- Cu-Al compound Cu$_3$Al (Pmmn), freestanding (100) thin film (t = 1.47 nm), a shorter than b, 7 atomic layers: RPBE on rescaled r2SCAN geometries (remark: this method missed its lab check on elements' work functions) WF 4.62 eV
- polar o-phase (Pca21) HfO$_2$ (111) layer between two grounded Pd (111) contacts, 6 cation layers thick, fcc Pd strained to match the film, abrupt interfaces, single domain, polarization referenced to cubic fluorite: spin-polarized r2SCAN+rVV10 on geometries relaxed without spin (remark: the same calculation in r2SCAN+rVV10 missed its lab check; includes any change in the interface's bonding) electron barrier change ΔΦ$_n$ upon polarization switching (away from the electrode minus toward it) 0.17 eV
- indium zinc oxide (amorphous, 1 In per 3 Zn), O atom (bonded to 3 Zn; 3.95 Å from the defect) at interstitial H (charge +1; as a hydroxyl; nearest metals Zn at 2.2 Å, Zn at 2.3 Å, Zn at 2.5 Å, Zn at 2.7 Å and Zn at 2.7 Å): LAK on r2SCAN geometries (remark: such values missed their lab check; a learned potential made the glass) ¹⁷O quadrupolar coupling constant C_Q 3.11 MHz
- gallium zinc oxide (amorphous, 1 Ga per 5 Zn), O atom (neighbours Zn at 1.95 Å (which has 4 O), Zn at 1.97 Å (4 O), Zn at 2.00 Å (4 O), Zn at 2.14 Å (4 O)), pristine, quenched model 5, 1 eV broadening, energies calibrated against the measured ZnO peak: LAK with a full core hole on r2SCAN geometries (remark: such values missed their lab check; a learned potential made the glass) E$_{onset}$ (O K-edge, σ = 0.25 Mb) 531.68 eV, O K-edge absorption centroid position in the 528–548 eV window 538.50 eV, oxygen K-edge absorption peak energy (1st of 4 peaks) 533.7 eV, O K-edge NEXAFS peak energy (2nd peak out of 4) 537.5 eV, energy position of peak 3 of 4 in the O K-edge absorption spectrum 541.2 eV, X-ray absorption peak energy E$_p$ (O K edge, 4th of 4 peaks) 543.1 eV
- alpha-quartz SiO$_2$ (P3$_2$21), Si-site Al complexed with Si-site Ge, N↑ − N↓ equivalent to 1 μB at q = 0 and 0 μB at q = -1: r2SCAN (remark: from an extrapolated curve; such barriers missed their lab check, and real ones can be far lower) classical hole capture barrier at charge -1 from the configuration coordinate diagram 0.04 eV, hole capture barrier from Marcus theory (initial charge state -1) 0.02 eV
- cassiterite (SnO$_2$), Sn-site Rh, charge +1, spin 1, about D2h symmetry, nucleus: O with 1 Rh at 1.95 Å and 2 Sn at 2.14 Å, 1.95 Å from the atom with the most spin, mean of 2 alike: DD-PBE0 on HSE06 geometries Fermi contact hyperfine coupling a$_{iso}$ of ¹⁷O -4.89 MHz, ¹⁷O dipolar hyperfine coupling T (A∥ = a$_{iso}$ + 2T) -9.06 MHz, spin density integrated over the atom's Voronoi cell 0.142 electrons
- MFM capacitor at V = 0 (film: Pca21 Hf$_{0.5}$Zr$_{0.5}$O$_2$ (001), both electrodes: TiN (111) with Ti termination), 8 cation planes thick, ordered alloy, rock-salt TiN strained to fit the film, abrupt single-domain model, polarization counted from cubic fluorite, with W in place of the metal of the electrode's first plane at its top interface: TASK on r2SCAN+rVV10 geometries (remark: not checked against measurements) polarisation-induced change in mean electron barrier Δφ$_n$ (both interfaces, up state minus down state) 0.51 eV
- reaction (MeCp)* → cyclo[C(CH2)CHCHCHCH]* + H* on Al-terminated D023-ZrAl3(110): optB88-vdW//rev-vdW-DF2 (remark: not checked against measurements) ΔE$_{rxn}$ (species adsorbed separately) 0.32 eV
- SiH3(NMe2) adsorbed on bare diamond(100), with symmetric dimers (2×1), coverage 0.99 per nm², reacted: split into SiH2 (on C), H (on C) and C2H6N (on C), 1 Si-H and 1 Si-N bonds opened: ωB97M-V//r2SCAN+rVV10 (remark: the same calculation in r2SCAN+rVV10 missed its lab check; other products may be lower) E$_{ads}$ for reactive adsorption from the gas phase (negative if exothermic) -5.25 eV
- clean Mo(110) surface after addition of 4.8 Br/nm², recoil ejection of MoBr from the surface, outward-normal kick to the whole MoBr group incl. shared ligands, 10 Mo-Mo and 2 Br-Mo bonds to the surface, Mo 2.13 Å below the highest atom, 0.84 nm² cell, 0 K, single trajectory at 9.63 eV recoil: r2SCAN molecular dynamics largest substrate-atom displacement u$_{max}$ at the instant the emitted MoBr gets clear 0.27 Å
- a Si dangling bond (backed by two Si and one O) near the interface of HfSiO4 on Si(001), 0.7 Å into the Si from interface 1, the upper (001) face of Si against HfSiO4, total charge 0, reaction: Si-H + HF → Si-F + H2: HSE06 (remark: one path at one site in one model; not checked against measurements) activation energy of the forward reaction 0.62 eV, energy of the transition state relative to the final state 1.60 eV, reaction energy -0.99 eV
- argutite (GeO$_2$), Ge-site Os, charge +1, spin 3/2, about D2h symmetry, nucleus: Ge with 6 O at 1.87 to 1.95 Å, 3.48 Å from the atom with the most spin, mean of 4 alike: HSE06 (remark: the ground state is unsure; the isotropic part lacks core polarization) isotropic component of the germanium-73 hyperfine tensor -1.20 MHz, anisotropic ⁷³Ge hyperfine coupling constant b (A∥ = a + 2b) -0.14 MHz
- monoclinic ZrO$_2$, interstitial C, total magnetization (μB): 1 for q = -3, 0 for q = -4, metastable minimum for q = -3: HISS (remark: one charge is never the lowest (negative U); the same atoms are lower as another defect; such barriers missed their lab check, and real ones can be far lower) classical electron capture barrier at charge -3 from the configuration coordinate diagram 0.11 eV, Marcus barrier height for electron trapping at the defect with charge -3 0.05 eV
- initially bare NbN(100) after substitution of 5.2 N per nm², each by 3 Cl, 0.78 nm² supercell: rev-vdW-DF2//r2SCAN+rVV10 (remark: a rebuilt layer, which a real surface needn't reach; the slab may be too thin) work function (WF) 5.55 eV, work function shift with respect to the unmodified surface 1.99 eV
- bare anatase TiO$_2$ (101) slab, reaction MoO2Cl2 → MoO2Cl* + Cl* (dissociative adsorption), 1.16 nm² supercell: RPBE//r2SCAN+rVV10 (remark: r2SCAN+rVV10 missed its lab check on barriers; a lower path may exist) ΔE‡ (from the adsorbed state) 0.23 eV
- non-crystalline In$_2$O$_3$, H atom (of a hydroxyl; nearest O at 0.993 and 1.62 Å; its O has In at 2.23 Å (which has 5 O), In at 2.27 Å (6 O), In at 2.42 Å (6 O)) at interstitial H (charge -1; as a hydroxyl; nearest metals In at 2.6 Å, In at 2.7 Å, In at 2.7 Å, In at 2.8 Å and In at 2.9 Å): HSE06 on r2SCAN geometries (remark: such values missed their lab check, which had only other elements; a learned potential made the glass; it may ionize in a larger cell; metals trap two of the electrons, and in HSE06 such forms are almost never as stable as charge +1; includes a lasting rearrangement of the glass) C_Q(²H) 0.208 MHz, electric field gradient asymmetry parameter 0.00
- amorphous indium gallium zinc oxide with an atomic ratio of In:Ga:Zn = 2:3:1, O atom (bonded to 2 Ga and 1 Zn at 1.87 to 2.00 Å), sample 8, generated by quenching, no defect introduced: HSE06 on r2SCAN geometries (remark: such values missed their lab check; a learned potential made the glass) ¹⁷O quadrupolar coupling constant C_Q 6.10 MHz
- ordered Hf$_{0.5}$Zr$_{0.5}$O$_2$ (Pc), Hf-site W complexed with the Zr vacancy, polar orthorhombic phase, Hf and Zr in alternate (001) planes, charge -1, spin 1/2, about C1 symmetry, nucleus: Hf with 7 O at 2.01 to 2.29 Å, 4.18 Å from the atom with the most spin: PBEsol on HSE06 geometries (remark: this charge is never the stable one; the isotropic part lacks core polarization) isotropic hyperfine coupling constant of ¹⁷⁷Hf 17.2 MHz, ¹⁷⁷Hf anisotropic hyperfine parameter b (A∥ = a + 2b) 4.06 MHz
- amorphous In-Ga-Zn oxide (In:Ga:Zn = 3:2:1), In atom (bonded to 5 O and 1 H; to 6 O without the defect; 2.30 Å from the defect) at an O vacancy holding one H (charge +1; as H on metal; the missing O was bonded to 2 In and 1 Ga; nearest metals Ga at 1.8 Å, In at 2.2 Å, In at 2.3 Å, In at 3.6 Å and Ga at 3.7 Å): r2SCAN (remark: such values missed their lab check, which had only other elements; a learned potential made the glass) quadrupole coupling constant C_Q of ¹¹⁵In 204 MHz, electric field gradient asymmetry parameter 0.65
- zinc-blende GaAs (F$\bar{4}$3m), Ga-site Cr, charge -1, spin 2, about Cs symmetry, nucleus: Cr with 4 As at 2.48 to 2.51 Å, part of the defect and with the most spin: HSE06 (remark: transition-metal guests' couplings missed their lab check; the orbital term is left out, and may be large) isotropic ⁵³Cr hyperfine coupling constant 14.0 MHz, b(⁵³Cr) (hyperfine convention A∥ = a$_{iso}$ + 2b) -3.89 MHz
- AlAs (F-43m) with a substitutional silicon concentration of 1.4×10²¹ cm⁻³ (6.25% of the aluminum sublattice), periodically repeated neutral dopants, lattice constants fixed at the undoped r2SCAN values, no SOC: LAK on r2SCAN geometries (remark: the same calculation in HSE06 missed its lab check) calculated carrier-induced bandgap shift at matched electron density (undoped host, uniform neutralising background) -0.010 eV, optical effective mass of the undoped host with the same number of electrons added in a jellium background 0.461 m_e, unscreened plasma energy ħω_p of the undoped host at the same electron density in jellium 2.02 eV
- reaction HCOOH* → HCO* + OH* on Ru(0001) precovered with 2.9 tmm per nm², 1.02 nm² cell, tmm: trimethylenemethane: RPBE//rev-vdW-DF2 ΔE$_a$,app (covered − clean), with gas-phase reference states 0.91 eV
- monoclinic Ga$_2$O$_3$, O-site C complexed with interstitial H, O site with 3 Ga ligands, mean bond length 1.91 Å, net spin moment 0 μB when the charge is +3 and 1 μB when it is +2, metastable geometry at charge +3: HSE06 (remark: it has rearranged away from the named sites; one charge is never the lowest (negative U); the host also self-traps holes; such barriers missed their lab check, and real ones can be far lower) classical hole capture barrier at charge +2 from the configuration coordinate diagram 0.02 eV, hole capture barrier from Marcus theory (initial charge state +2) 0.02 eV
- Ga vacancy with added H near the interface of SiO$_2$ on the polar faces of GaN, d = 3.3 Å into GaN, interface 1: Ga-polar GaN(0001)/SiO$_2$: HSE06 (remark: one site in one model; a broken-symmetry spin state; not checked against measurements) binding energy with respect to atomic H (positive = exothermic binding), q = +1 → +1 4.78 eV
- amorphous In-Ga-Zn oxide (In:Ga:Zn = 4:1:1), In atom (bonded to 6 O; 2.89 Å from the defect) at interstitial H (charge -1; as H on metal; nearest metals In at 1.9 Å, In at 2.0 Å, In at 2.7 Å, In at 2.9 Å and In at 3.5 Å): LAK on r2SCAN geometries (remark: such values missed their lab check, which had only other elements; a learned potential made the glass; usually not the lowest form at this charge) quadrupole coupling constant C_Q of ¹¹⁵In -214 MHz
- Zr substituted for one Ta atom 0.9 Å beneath the N-terminated (10$\bar{1}$1) surface of ε-TaN: r2SCAN+rVV10 on rescaled rev-vdW-DF2 geometries (remark: the same calculation in rev-vdW-DF2 missed its lab check on pure metals) formation energy of substitutional Zr on the Ta site (referenced to the elemental solids) -1.11 eV, E$_{seg}$ (vs. equivalent site 3.3 Å deep, negative when this site is preferred) -0.52 eV
- amorphous In-Ga-Zn oxide (In:Ga:Zn = 2:1:3), O atom (bonded to 2 In and 2 Zn; 2.81 Å from the defect) at an O vacancy holding one H (charge +1; as H on metal; the missing O was bonded to 1 In, 1 Ga and 1 Zn; nearest metals Zn at 1.9 Å, In at 2.2 Å, In at 3.0 Å, Zn at 3.1 Å and Zn at 3.1 Å): r2SCAN (remark: such values missed their lab check; a learned potential made the glass; includes a lasting rearrangement of the glass) ¹⁷O quadrupolar coupling constant C_Q -2.23 MHz, electric field gradient asymmetry parameter 0.81
- a-InGaZnO$_4$ cooled at a rate of 3 × 10¹² K/s, In atom (bonded to 6 O; 2.61 Å from the defect) at interstitial H (charge -1; as a hydroxyl; nearest metals Zn at 2.5 Å, In at 2.6 Å, In at 2.7 Å, In at 2.7 Å and In at 2.7 Å): r2SCAN (remark: not checked against measurements; a learned potential made the glass; metals trap two of the electrons, and in HSE06 such forms are almost never as stable as charge +1; includes a lasting rearrangement of the glass; without the cell's charged background, about 0.2 eV higher per unit of positive charge; with the core hole its sign may differ) initial-state In 1s binding energy relative to the average for indium in the defect-free film 0.06 eV, initial-state In 1s core-level shift (CLS) from the same atom's binding energy in the pristine structure 0.02 eV
- O vacancy in the interfacial region of orthorhombic HfO$_2$(100) on amorphous SiO$_2$, distance from interface 2 into o-HfO$_2$: 0.3 Å, site bonded to 2 hafnium and 1 silicon atoms: HSE06 (remark: one site in one model; the defect moves or rebonds away from this site; not converged with the cell's size; this method missed its lab check; includes rebonding) offset ΔQ of the potential energy minima in the configuration coordinate diagram, +2/0 14.6 amu^½ Å
- reaction ZrCl$_4$* + SiCl$_3$* → ZrCl$_3$* + SiCl$_4$* on Si-terminated ZrSi$_2$(021) (axes c < a < b): harmonic transition-state theory on optB88-vdW//rev-vdW-DF2 (remark: the same calculation in rev-vdW-DF2 missed its lab check on barriers; close to its periodic image, so may depend on the cell's size; a lower path, on which other bonds change too, may exist; further bonds break past the saddle) log10 of the forward rate constant in s⁻¹ at 200 °C, per site at unit coverages -3.4, log10 of the forward rate constant in s⁻¹ at 300 °C, per site at unit coverages -0.5, log10 of the forward rate constant in s⁻¹ at 400 °C, per site at unit coverages 1.4, log10 of the site-normalized backward rate constant in s⁻¹ at unit coverages, 300 °C 7.3
- amorphous indium gallium zinc oxide with an atomic ratio of In:Ga:Zn = 1:3:2, Zn atom (bonded to 4 O at 1.92 to 2.06 Å), sample 8, generated by quenching, no defect introduced: HSE06 on r2SCAN geometries (remark: such values missed their lab check; a learned potential made the glass) C_Q (e²qQ/h) of ⁶⁷Zn -18.8 MHz
- vacant O site near the amorphous HfO$_2$/monolayer WSe$_2$ interface, z = 5.2 Å into a-HfO$_2$ (z = 0 at interface 1), bonding neighbors: 4 Hf: HSE06+D3(BJ) (remark: one site in one model; this method missed its lab check) isotropic 177Hf hyperfine splitting constant of the atom bearing the most spin density, in the +1 charge state 104.6 MHz